Computed values

Compound & Space group & System & Method & Remark & Result \\
\hline
Sn$_2$CaTe$_3$(11$\bar{2}$0) slab & P$\bar{3}$m1 & slab thickness = 11.1 Å & r²SCAN & - & calculated minimum vertical band gap 0.562 eV \\
WMn2Al & Fm-3m & - & SevenNet-0 (machine-learned potential) & - & heat of formation -0.28 eV/atom \\
CoRhSrSi$_2$ & I$\bar{4}$m2 & Si-site Ge, substituted fraction x = 1/10 & r2SCAN+rVV10 & - & substitution energy 0.27 eV \\
body-centered cubic Au & - & substitutional Zn, substituted fraction x = 1/54 & GGA-PBEsol & - & substitution energy -0.53 eV \\
NaIBr2 & P63/mmc & (11-20) surface, 4.6 Å film & HSE & - & calculated energy band gap 3.08 eV \\
Sn$_2$Pb$_3$S$_4$Se & Imm2 & neutral native Pb interstitial, 30-atom simulation cell, with respect to the elemental phases & LAK & doubtful: it includes the strain energy of another functional's geometry & E$_f$ 2.42 eV \\
NiAs-type AlP & P6$_3$/mmc & - & r²SCAN & - & length of lattice vector a 3.594 Å; c-axis length 5.719 Å \\
Ag$_2$PdCa$_3$ & P4/mmm & Pd-site Pt, substituted fraction x = 1/4 & r²SCAN & - & length of lattice vector a 3.622 Å; c-axis length 10.84 Å; average bond length at the dopant site (8 nearest neighbors) 3.039 Å; relative change in mean atomic volume -0.363 % \\